Q: What does r2SCAN give for the (O(P) + N(P)) complex in indium(III) phosphide (InP) (charge +1, Cs symmetry, local vibrational mode: the 5th highest of 6, shared by the defect's N and O) (remark: the structure may be metastable in r2SCAN)?
A: The harmonic wavenumber shift Δν for ¹⁵N-for-¹⁴N substitution at the defect's nitrogen atom is -7.7 1/cm and the Δω_harm (¹⁶O → ¹⁸O at the defect O) is -17.7 1/cm.

Task: estimate the r2SCAN result for Si diffusion along the coincidence interface of Al(111) with Ti-terminated TiN(111) (matched at 13:12 surface cells, rotated by 16.1°, TiN strained by -1.7% and -1.7%) (remark: this method missed its lab check; an idealized interface; may depend on the cell's width).
Answer: Si interstitial/interstitialcy migration energy, [1̄01] direction 0.73 eV and Si interstitial/interstitialcy migration energy, [12̄1] direction 0.73 eV